Computed values

crystal	space group	system	functional	remark	CBM depth below vacuum [eV]	experimental value
LiPZn	-	(110) thin film, about 14 Å thick	DFT (PBE)	-	3.0	-
Al2SeTe	-	2D form	DFT (r2SCAN)	doubtful	3.6	-
zinc-blende MgSe	F-43m	(110) surface, 6.3 Å film	HSE06@PBE	-	3.0	-
Mg4O5Zn	C2/m	(100) surface plane, 4.3 Å film	DFT (r2SCAN)	-	3.7	-
galena (PbS)	Fm-3m	(001) surface, 9.0 Å film	DFT (PBEsol)	-	3.6	PbS (Fm-3m): electron affinity 4.6 eV (300 K)
3C-CSi	F-43m	(110) surface plane, 6.2 Å film, hydrogen-capped	DFT-LDA	-	2.6	-
GeSiO4	Pmn21	(100) surface, 5.6 Å film	revPBE+D3(BJ)	-	5.2	-
Cd2ClP	P3m1	(11-20) surface plane, 4.3 Å film	DFT (PBE)	-	3.5	-
Be3ZnSTeSe2	Cm	(010) surface, 11.4 Å film	DFT-LDA	-	4.4	-
IrSbTe	Pca2_1	(100) surface plane, 12.8 Å film	DFT (r2SCAN)	-	4.6	-
ClIn	Cmcm	(001) surface plane, 13.4 Å film	DFT (r2SCAN)	-	3.2	-
beta-GaSe	-	2D form, 1 layer	r2SCAN+D4	-	3.6	GaSe (phase not stated): electron affinity 3.35 eV
In2SSe	Cm	2D form, 1 layer	PBE+D3(BJ)	doubtful	4.4	-
Nb2O5	Pmmn	(010) surface, 19.3 Å film	r2SCAN+D3(BJ)	-	4.5	Nb2O5 (phase not stated): electron affinity 4.33 eV
AlAs2Ga2P	P3m1	(11-20) surface plane, 6.0 Å film	DFT (PBEsol)	-	5.0	-
GaAlNAs	R3m	(11-20) surface, 3.5 Å film	DFT (PBEsol)	-	3.3	-
In2Al3As5	R3m	(11-20) surface, 4.1 Å film	DFT (PBEsol)	-	3.7	-
CaAl2Ge2	P-3m1	(11-20) surface, 8.4 Å film	DFT (PBE)	-	3.5	-
MoSSe	Cm	sheet, 1 layer	HSE06@PBE	doubtful	3.5	-
O4SiSn	Cmmm	(010) surface plane, 9.8 Å film	DFT (PBE)	-	5.7	-
HfO2	Pca2_1	(100) surface plane, 10.4 Å film	DFT (r2SCAN)	doubtful: a label or description may not fit the structure that was computed	2.9	HfO2 (phase not stated): electron affinity 2.7 eV
AlAs3GaIn	Cm	(010) surface plane, 8.2 Å film	DFT (r2SCAN)	-	4.0	-
CsAsF6	R-3	(11-20) surface, 11.1 Å film	HSE06@PBE	-	2.9	-
Sr2MgWO6	I4/m	(100) surface, 8.3 Å film	DFT (PBE)	-	3.5	-